Simulation summary

clean α-Al<sub>2</sub>O<sub>3</sub>(0001) surface, ordered monolayer of the carboxylic acid C7H5F9O2 (R-COOH → RCOO* + H*, R = 1H,1H,2H,2H-perfluorohexyl, H* on a surface anion) by r2SCAN+rVV10 on rev-vdW-DF2 geometries (remark: not checked against measurements; a small difference, which magnifies errors; at one density or more, includes a rearrangement of the surface; at one density or more, a surface atom has sunk, which raises the work function, and another form may be as low) -> ΔE per added molecule (2.04 → 2.56 molecules/nm², ΔE < 0 favorable) -2.2 eV
clean tantalum (110) surface, ordered monolayer of the alkyne C20H38 (R-C≡CH → RCC* + ½ H2, R = octadecyl) by optB88-vdW on rev-vdW-DF2 geometries (remark: not checked against measurements; a small difference, which magnifies errors) -> ΔE per added molecule (3.72 → 4.35 molecules/nm², ΔE < 0 favorable) -5.9 eV, ΔE per added molecule (4.35 → 5.21 molecules/nm², ΔE < 0 favorable) -5.4 eV